Computed values

Experimentally, Bi2Se3 (R-3m) has a Young's modulus of 110.2 GPa (Se-deficient, Bi-rich, c-axis-oriented film on InP(111), nanoindentation). r²SCAN+D4 predicts that orthorhombic bismuth selenide has a shear modulus of 12 GPa and a tensile modulus of 31 GPa.